Simulation summary

r2SCAN meta-GGA gives NaRa2ReO6 (Fm-3m) a splitting of the top two valence bands of 0.00 eV. r2SCAN meta-GGA predicts that PdBiSb (P213) has an unscreened plasma frequency of 3.23 eV, an RMS Fermi velocity of 5.40 ×10⁵ m/s and a bulk resistivity × electron mean free path of 27.5 ×10⁻¹⁶ Ω m². HSE06 hybrid DFT gives monoclinic InSb₃Te₆ (P2₁/m) a calculated Eg (direct) of 0.66 eV, a calculated band gap including spin-orbit coupling of 0.32 eV and a calculated minimum direct band gap with spin-orbit coupling of 0.54 eV. r2SCAN meta-GGA gives ZrNiZn2 (F-43m) an average volume per atom of 14.7 Å³/atom. r2SCAN meta-GGA gives hexagonal Mn₄InGaC₂ (P6̄m2) a PDOS(EF) of manganese 3d orbitals per eV per atom of Mn of 0.62, a PDOS(EF) of indium 5s orbitals per eV per atom of In of 0.006, a PDOS(EF) of indium 5p orbitals per eV per atom of In of 0.086, a PDOS(EF) of gallium 4s orbitals per eV per atom of Ga of 0.005, a PDOS(EF) of gallium 4p orbitals per eV per atom of Ga of 0.11 and a PDOS(EF) of carbon 2p orbitals per eV per atom of C of 0.023. r2SCAN meta-GGA predicts that RbAg(SO4)2 (C2/m) has a density of states effective mass for electrons of 8.7 m₀, a conduction-band effective DOS at 300 K of 6.4e+20 per cm³, an effective hole mass of 3.9 m₀, a hole density-of-states effective mass of 12 m₀, a valence-band effective DOS at 300 K of 1e+21 per cm³ and a splitting of the top two valence bands of 0.05 eV. r2SCAN+rVV10 predicts that cubic AuBi (Fm3̄m) has a real part of the dielectric constant at a wavelength of 633 nm of -27 and an imaginary part of the dielectric constant at a wavelength of 633 nm of 31. r2SCAN meta-GGA gives orthorhombic ZrNiIn₂ (Cmcm) a (ρλ)_max (worst transport axis) of 37.8 ×10⁻¹⁶ Ω m². r2SCAN meta-GGA gives monoclinic Ca₈CuAu₂ (Cm) a distance between the nearest calcium and gold atoms of 2.96 angstrom and a distance between the nearest calcium and copper atoms of 3.07 angstrom. r2SCAN meta-GGA predicts that orthorhombic SrNi₄P₂ (Cmmm) has a real part of the dielectric constant at a wavelength of 633 nm of -3.2 and an imaginary part of the dielectric constant at a wavelength of 633 nm of 14. r2SCAN meta-GGA gives monoclinic Sr₃Ir₄Zn₂ (C2/m) an electric field gradient (EFG) Vzz at zinc nuclei of 8.67 ×10²¹ V/m², an asymmetry parameter of the electric field gradient at Zn of 0.57, a magnitude of the Zn quadrupole coupling constant of 25.6 MHz and a Zn NQR frequency ν_NQR (highest line) of 7.26 MHz. r2SCAN meta-GGA gives tetragonal Y₄ScIr₅ (P4/mmm) a (ρλ)_max (worst transport axis) of 21.2 ×10⁻¹⁶ Ω m².